First-principles data

crystal & symmetry & case & theory & remark & result \\
\hline
AgCd2Ir2Mg & I4mm & - & revTPSS & doubtful: it includes the strain energy of another functional's geometry & mixing enthalpy with respect to P4/mmm Mg3Ir2Ag and P4/mmm Cd3Ir2Ag -4.588 meV/atom \\
aluminum diboride (AlB2) & P6/mmm & +1% uniaxial strain parallel to [0001] & DFT-LDA & - & near-Fermi-level density of states (DOS, window half-width ≈ 0.2 eV) 0.124 states/eV per atom; E(ε) − E(0) 1.285 meV/atom; axial stress under uniaxial loading (tensile positive) 4.720 GPa \\
NbW & P21/m & - & HSEsol & - & near-Fermi-level density of states (DOS, window half-width ≈ 0.2 eV) 0.547 states/eV per atom; mean magnitude of the group velocity on the Fermi surface 6.852 10⁵ m/s \\
AgBa2FeO6 & Fm-3m & - & HSE06 hybrid DFT & not the ground state & calculated Eg 0.00 eV \\
In3AlP2Sb2 & Pmm2 & - & DFT (PBEsol) & without LO-TO splitting & maximum zone-center phonon frequency (no LO-TO splitting) 349 cm-1 \\
LaN2Ti & P4/mmm & - & HSE06 hybrid DFT & - & calculated Eg 0.00 eV \\
Br2ClSi & C2/m & pressurized to 1 GPa & GLLB-SC & - & calculated smallest valence-to-conduction band gap at the same k-point 6.779 eV \\
Na2ScInBr6 & R3 & - & PET-MAD-S 1.6 (machine-learned potential) & - & average volume per atom 31.7 Å³/atom \\